First-principles data

Crystal, Symmetry, Functional, Result
Y3Rh2Pd, P4/mmm, r²SCAN, spectral width of the indefinite-permittivity range 0.00 eV; average imaginary part of the interband relative permittivity (800–2500 nm) 31
Ag2Ti, "P6/mmm, #191", r²SCAN, interband part of Im ε(ω) at a photon energy of 3 eV 9.9; interband part of Im ε(ω) at a photon energy of 5 eV 6.8
ZnInAl, P21/m, r²SCAN, interband part of Im ε(ω) at a photon energy of 3 eV 11; interband part of Im ε(ω) at a photon energy of 5 eV 1.9
PaPu3Rb4S8, "R-3m, #166", r2SCAN+rVV10, atomic volume 28 Å³/atom
GaNi2V2, "Cmmm, #65", r²SCAN, C44 2.7 GPa; C55 66.5 GPa; C66 110 GPa
B3N3H3F3, R-3c, r2SCAN+rVV10, E_hull 101 meV/atom; atomization energy per atom 5.20 eV per atom; mass per unit volume 1.87 g cm⁻³
Ge2InNi7, "I4/mmm, #139", r²SCAN, interband part of Im ε(ω) at a photon energy of 3 eV 10; interband part of Im ε(ω) at a photon energy of 5 eV 6.2
Cl3I3KNb, "R3m, #160", HSE, computed minimum direct band gap 1.44 eV; computed energy gap including spin-orbit interaction 1.18 eV; computed smallest same-k valence-to-conduction gap with SOC 1.18 eV
NiSc3Si3, "C2/m, #12", r²SCAN, Drude plasma frequency 2.45 eV; r.m.s. Fermi speed 2.88 ×10⁵ m/s; interconnect figure of merit ρλ 24.8 ×10⁻¹⁶ Ω m²; lowest free-carrier plasma energy 2.13 eV; maximum Drude plasma frequency 2.93 eV; figure of merit ρλ along the optimal transport axis 18.3 ×10⁻¹⁶ Ω m²
CsEuI3, "P4/mbm, #127", r2SCAN+rVV10, E_f -1.8 eV per atom
A15 Nb3Os, -, r²SCAN, occupation n_4d per Nb atom 4.2; EF-referenced center of mass of the occupied Nb 4d partial DOS -2.22 eV; occupation n_5d per Os atom 6.8; EF-referenced center of mass of the occupied Os 5d partial DOS -2.76 eV
N3OTi8, "C2/m, #12", r²SCAN, Re εr at 633 nm wavelength 4.2; ε″(633 nm) 20
Mg3RuZn8, P3m1, r²SCAN, worst-axis resistivity scaling figure of merit ρ0 × λ 49.8 ×10⁻¹⁶ Ω m²
HfNb6Ta5, "Immm, #71", r²SCAN, Re εr at 633 nm wavelength -5.6; ε″(633 nm) 9.4
CrF4Sr, "C2/c, #15", r2SCAN+U, E_f -3.5 eV per atom
Mg2Pd6Pt, "P42/mnm, #136", r²SCAN, net spin magnetic moment including spin–orbit interaction 0.50 μB per formula unit
BaF8In2, "C2/m, #12", r²SCAN, C11 204 GPa; C12 67.5 GPa; C13 67.1 GPa; C22 181 GPa; C23 74.4 GPa; C33 164 GPa
C10H8Br2Fe, P21, r2SCAN+rVV10, E_hull 287 meV/atom; atomization energy per atom 4.87 eV per atom; mass per unit volume 2.42 g cm⁻³
AgBr6Cs2Gd, "Fm-3m, #225", r2SCAN+rVV10, average net Bader charge per Cs atom 0.87 e; average net Bader charge per Ag atom 0.56 e; average net Bader charge per Gd atom 1.97 e; average net Bader charge per Br atom -0.71 e
Al8CuRh2, "C2/m, #12", r²SCAN, Fermi-level DOS projected onto Rh 4d orbitals (per eV per Rh atom) 0.17; Fermi-level DOS projected onto Cu 3d orbitals (per eV per Cu atom) 0.095; Fermi-level DOS projected onto Al 3p orbitals (per eV per Al atom) 0.22
ScNi4Ir, F-43m, r²SCAN, Re εr at 633 nm wavelength -6.6; ε″(633 nm) 24
BiCrO4F, C2/m, r²SCAN, average volume of bismuth atoms by Bader partitioning 16.4 Å3; average volume of chromium atoms by Bader partitioning 7.3 Å3; average volume of oxygen atoms by Bader partitioning 16.6 Å3; average volume of fluorine atoms by Bader partitioning 16.1 Å3
Au4La3Zn2, "C2/m, #12", r²SCAN, DOS at the Fermi level 0.70 per eV per atom
Ag4P2S7, "C2/c, #15", r2SCAN + SOC, r2SCAN band gap with spin-orbit coupling 2.18 eV
Cl6In2NaTl3, "C2/m, #12", r2SCAN+rVV10, me* 0.44 m_e
CoMgRh2, "P4/mmm, #123", r²SCAN, Mg atomic magnetic moment μ(Mg) -0.04 Bohr magnetons; Co atomic magnetic moment μ(Co) 2.46 Bohr magnetons; Rh atomic magnetic moment μ(Rh) 0.78 Bohr magnetons
AsSbSr3, "Pmmn, #59", r2SCAN+rVV10, electron effective mass along a 0.36 m_e; electron m* (∥ c) 0.68 m_e; electron effective mass along b 0.81 m_e
Ba8CuPd3, "R-3m, #166", r2SCAN+rVV10, worst-axis resistivity scaling figure of merit ρ0 × λ 42.7 ×10⁻¹⁶ Ω m²; transport spin polarization 52 %
BiFO2Sn, "P21/m, #11", r²SCAN, computed Eg 2.1 eV
Tl3Cu3Ta2S8, C2, r2SCAN+rVV10, computed smallest same-k valence-to-conduction gap with SOC 2.01 eV
C4H6ClLiO6, P-1, r2SCAN+rVV10, occupation n_3p per Cl atom 1.4; centre of gravity of the occupied Cl 3p states with respect to the top of the valence band -7.08 eV
AuPd4Pt2, "C2/m, #12", r²SCAN, computed Eg 0.0 eV